Calculated properties

According to PET-MAD-S 1.6 (machine-learned potential), L12 Pt$_3$Cd (under biaxial strain of -1.6% in the (001) plane) has a cell volume per atom of 15.9 Å3/atom. At the PET-OMat-S (machine-learned potential) level, rutile germania (-1% uniaxial strain parallel to [110]) shows an energy relative to the unstrained structure of 1.170 meV per atom and a tension-positive uniaxial stress of -3.841 GPa. At the PBEsol level, Rb$_2$K$_2$BeAs$_2$ (R$\bar{3}$m) shows a hole effective mass (harmonic mean over directions) of 1.645 m0, a G$_{VRH}$ of 6.39 GPa, a VRH-averaged elastic modulus E of 16.95 GPa, an elastic modulus C$_{11}$ of 28.50 GPa, an elastic modulus C$_{12}$ of 10.25 GPa and an elastic modulus C$_{13}$ of 7.63 GPa. At the PBEsol level, YScRuAg (P4mm) shows a heat of formation of -0.43 eV/atom. According to rVV10, WSiO$_4$ (I4$_1$md) has a calculated band gap E$_g$ of 0.45 eV. In experiments on FeSi2 (β, Cmce), the band gap is 0.83 eV (single crystal, indirect, p-type, extrapolated to 0 K, exciton binding energy of 12.6 meV assumed, optical absorption). According to PBE0, FeSi2 (P42/mnm) has a calculated band gap E$_g$ of 1.88 eV. At the r²SCAN level, SrIrCuZn (R3m) (remark: doubtful) shows an intraband plasma frequency ω$_p$ (E ∥ c) of 2.518 eV and a ρλ along the c-axis of 44.38 10⁻¹⁶ Ω m². At the PBEsol level, CsLaO$_2$ (R3m) (remark: without LO-TO splitting) shows a highest Γ-point phonon frequency of 407 cm-1.